Compound; Case; Functional; Remark; Result
clean (0001) surface of ruthenium; "reaction TiBr4 → TiBr3* + Br* at a full inhibitor layer of (dimethylamino)trimethylsilane (bound by SiMe3(NMe2) → SiC5H14N* + ½ H2; 1.9 per nm²), 1.57 nm² supercell"; optB88-vdW//r2SCAN+rVV10; "not checked against measurements; the inhibitors move aside, over an unknown barrier; the top may be a constrained point on the way into the layer"; "energy of the transition state with respect to the separated reactants -0.54 eV; ΔE_TS, inhibited minus uninhibited surface, each at its best site 3.06 eV"
bare TiN(100); "reaction [C3H7O]* + MoO2Cl2 → Cl* + [C3H7O]MoO2Cl at a full inhibitor layer of isopropanol (bound by iPrOH → C3H7O* + ½ H2; 5.0 per nm²), 1.78 nm² cell, gas at 10 Pa"; transition-state theory on r2SCAN+rVV10; "not checked against measurements; from a constrained structure, not a true saddle; in the adsorbed product the ligand only bridges to the surface; the products lie above the transition state; the top may be a constrained point on the way into the layer; with estimated vibrations"; log10 of the reverse rate constant in s⁻¹ at 400 °C 11.5